DFT results

formula  symmetry  system  theory  density of states within about 0.2 eV of the Fermi level [states/eV per atom]  energy relative to the unstrained cell [meV/atom]  mean in-plane stress, positive in tension [GPa]
LaPd2Si2  I4/mmm  +1.5% biaxial strain in the (001) plane, other dimensions held  DFT (PBE)  0.515  6.260  3.564